Calculated properties

r²SCAN+DMFT on the frontier bands at 600 K with U = 4.1 eV and J = 0.47 eV, paramagnetic run on Sr7Ta4V2O21 (R32), u: 4.1, j: 0.47, bands: r2scan, kelvin: 600 finished: long-time local moment m_z (frontier-band DMFT, PM phase) = 1 Bohr magnetons
r²SCAN+DMFT on the frontier bands at 600 K with U = 2.9 eV, paramagnetic run on VO2(M1) (P21/c), u: 2.9, bands: r2scan, kelvin: 600 finished: long-time local moment m_z (frontier-band DMFT, PM phase) = 1 Bohr magnetons
r²SCAN+DMFT on the frontier bands at 600 K with U = 4.1 eV, paramagnetic run on Ti2O3 (Pbcn), u: 4.1, bands: r2scan, kelvin: 600 finished: long-time local moment m_z (frontier-band DMFT, PM phase) = 0.9 Bohr magnetons
r²SCAN+DMFT on the frontier bands at 600 K with U = 3.2 eV and J = 0.47 eV, paramagnetic run on Ca3Cr2O7 (Cmc21), u: 3.2, j: 0.47, bands: r2scan, kelvin: 600 finished: long-time local moment m_z (frontier-band DMFT, PM phase) = 2 Bohr magnetons